Calculated properties

| Compound | Method | Remark | Electronic dielectric constant εel | Static permittivity εs |
|---|---|---|---|---|
| a-SiO2-B2O3-Al2O3 (molar ratio 52.9:25.7:21.3) | r²SCAN+rVV10 | a learned potential made the glass | 2.29 | 4.68 |
| amorphous Si13Se87 | r²SCAN+rVV10 | a learned potential made the glass | 6.18 | 7.49 |
| amorphous Ti30Nb26Ta24Hf20 oxide | r²SCAN+rVV10 | a learned potential made the glass | 4.65 | 21.8 |
| a-ZrO2-SiO2 (molar ratio 67:33) | r²SCAN+rVV10 | a learned potential made the glass | 3.78 | 16.5 |
| amorphous Ti40La34Al26 oxide | r²SCAN+rVV10 | a learned potential made the glass | 4.17 | 19.9 |
| non-crystalline HZO (Hf:Zr = 64:36) | r²SCAN+rVV10 | a learned potential made the glass | 4.54 | 22.2 |
| a-ZnO-SiO2-WO3 (molar ratio 59:21:20) | r²SCAN+rVV10 | a learned potential made the glass | 3.42 | 10.4 |
| a-In2O3-SiO2 (molar ratio 70.9:29.1) | r²SCAN+rVV10 | a learned potential made the glass | 4.05 | 14.6 |